Calculated properties

(100) tetragonal Ag2InBS4 surface [I-4, tetragonal], film thickness 11.1 Å
functional: hybrid DFT (HSE06)
electron affinity: 3.42 eV

(010) orthorhombic ZrPd2Si2 surface [Cmc2_1, orthorhombic], film thickness 22.4 Å
functional: DFT (r2SCAN)
surface energy: 1.95 J/m2

L12 Ni3Fe [Pm-3m, cubic]
functional: PBEsol+DMFT
largest lasting moment of a d shell in the paramagnet: 2.526 μB
largest instantaneous moment of a d shell: 2.748 μB

orthorhombic LiCdTi2Al2Ga2 [Fmm2, orthorhombic]
functional: HISS
theoretical band gap: 0.00 eV

(110) tetragonal NbCo3Al2 surface [P4/mmm, tetragonal], film thickness 7.8 Å
functional: DFT (LDA)
work function: 4.76 eV

cubic Zr4Fe3RuCo16 [P-43m, cubic]
functional: DFT-PBEsol
density of states within about 0.4 eV of the Fermi level: 1.255 states/eV per atom
spin polarisation near the Fermi level: -56.03 %
largest spin moment on one atom: 2.788 μB
energy of mixing from ZrFeCo4 and ZrRuCo4 in the F-43m structure: 1.966 meV/atom

tetragonal CaNiGa6 [P4/mmm, tetragonal], Al_Ga (9-fold site), 1 out of 24
functional: DFT-PBEsol
density of states within about 0.4 eV of the Fermi level: 0.277 states/eV per atom

hexagonal calcium fluoride [P-62m, hexagonal], V_Ca^× (site 1 of 2), 27-atom simulation cell, F-rich chemical potentials
functional: r2SCAN+D3(BJ)
formation energy: 2.52 eV

tetragonal MgLa3Ce3Sn [P-4m2, tetragonal]
functional: hybrid DFT (HSE06)
remark: doubtful: it includes the strain energy of another functional's geometry
formation energy: -0.47 eV/atom

trigonal CdZn5SSe5 [P3m1, trigonal], V_Se^× (site 2 of 5), supercell of 36 atoms
functional: DFT (r2SCAN)
mean outward shift of the defect site's first shell of neighbours: -0.311 Å
largest shift of a host atom: 0.667 Å

tetragonal Ti3Ta2NbRu6 [I4/mmm, tetragonal], V_Ru^× (next to 2 Nb, 2 Ta and 4 Ti), supercell of 24 atoms
functional: DFT (r2SCAN)
mean outward shift of the defect site's first shell of neighbours: -0.069 Å
largest shift of a host atom: 0.091 Å

orthorhombic Cs2PtP2 [Cmcm, orthorhombic], V_P^×, supercell of 30 atoms
functional: DFT (r2SCAN)
mean outward shift of the defect site's first shell of neighbours: -0.347 Å
largest shift of a host atom: 1.073 Å

triclinic Ga3BAs4 [P1, triclinic], Te_B, 1 out of 4
functional: r2SCAN+D4
theoretical widest gap near the Fermi level: 0.302 eV
theoretical gap between filled and empty levels: 0.302 eV

Mo2SSe2Te, O_S in a sheet, 1 out of 6
functional: DFT (r2SCAN)
remark: doubtful
ionization energy: 5.55 eV

AuAgF6 [P312], Cd substituting for Ag, 1 in 6
functional: AM05
remark: doubtful: it includes the strain energy of another functional's geometry
substitution energy: -2.57 eV

(001) monoclinic gadolinium scandate surface [P2_1/m, monoclinic], film thickness 12.0 Å
functional: DFT (r2SCAN)
electron affinity: 1.78 eV

tetragonal dicobalt boride [I4/mcm, tetragonal], Mo_Co, 1 out of 16
functional: DFT (r2SCAN)
density of states within about 0.4 eV of the Fermi level: 0.712 states/eV per atom
spin polarisation near the Fermi level: -44.96 %
net spin moment of the cell: 17.64 μB
largest spin moment on one atom: 1.557 μB

hexagonal Y2TeSe [P6_3/mmc, hexagonal], Te_Se^×, supercell of 32 atoms
functional: DFT (r2SCAN)
mean outward shift of the defect site's first shell of neighbours: 0.151 Å
largest shift of a host atom: 0.152 Å

tetragonal Pd5SnSe [P4/mmm, tetragonal], Pb_Sn, 1 out of 4
functional: DFT (r2SCAN)
lattice constant a: 4.108 Å
lattice constant c: 6.974 Å
mean distance from the doped site to its 12 nearest neighbours: 2.891 Å
change in volume per atom: 0.723 %

cubic Rb2NaCuF6 [Fm-3m, cubic], Zn_Cu, 1 out of 4
functional: DFT-PBEsol
remark: doubtful: two programs disagree under PBEsol
net spin moment of the cell: 5 μB

BaNb2O6 [Pbam], Pb substituting for Nb, 1 in 8
functional: DFT (LDA)
remark: doubtful: it includes the strain energy of another functional's geometry
substitution energy: 9.31 eV

orthorhombic LaNi2In [Pmma, orthorhombic], Hg_In, 1 out of 8
functional: HISS
density of states within about 0.4 eV of the Fermi level: 0.377 states/eV per atom

rhombohedral Hf2GaAl3 [R-3m, rhombohedral], Mn_Hf, 1 out of 8
functional: DFT (r2SCAN)
substitution energy: 1.46 eV

tetragonal Cd4Sn4SeS5Te2 [I4mm, tetragonal]
functional: DFT-PBEsol
volume: 24.1 Å³/atom